Calculated properties

According to r²SCAN, an In atom (neighbours O at 2.04, 2.07, 2.09, 2.11 and 2.34 Å; nearest metal Zn at 3.04 Å; 3.65 Å from the defect) at an O vacancy holding one H (charge 0; as H on metal; the missing O was bonded to 1 In and 2 Ga; nearest metals Ga at 1.8 Å, Ga at 2.2 Å, In at 2.4 Å, In at 3.2 Å and In at 3.7 Å) in amorphous InGaZnO4 (cooled at 3 K/ps) (remark: a learned potential made the glass; it may ionize in a larger cell; this form is never the stable one in HSE06) has a s-orbital spin population in the atom's PAW sphere of 0.006 electrons, a p-orbital spin population in the atom's PAW sphere of 0.001 electrons and a local d spin magnetization in the PAW sphere of 0.000 electrons.